Calculated properties

DFT-r2SCAN run on YBiO3 (R-3) (remark: without LO-TO splitting) finished: highest Γ-point phonon frequency = 568 1/cm
DFT-r2SCAN run on GaBiBaO4 (P21/m, no. 11) finished: averaged Ba self-IFC = 90 N/m, averaged Bi self-IFC = 278 N/m, averaged Ga self-IFC = 372 N/m, averaged O self-IFC = 179 N/m
r²SCAN+rVV10 run on GaSiPS (P3m1, no. 156), at 600 K finished: κL,a = 26 W/(m·K), lattice thermal conductivity along the b axis = 26 W/(m·K), lattice thermal conductivity along the c axis = 1.4 W/(m·K)
DFT-r2SCAN run on TiAl4La4SrO15 (Cmmm, no. 65) finished: ε_inf = 4.60, ionic dielectric constant = 32.3, index of refraction (n) = 2.14, Δn = 0.027, sub-gap reflectivity R = 0.133, electronic part of the polarisability (αel) = 36.1 Å³ per formula unit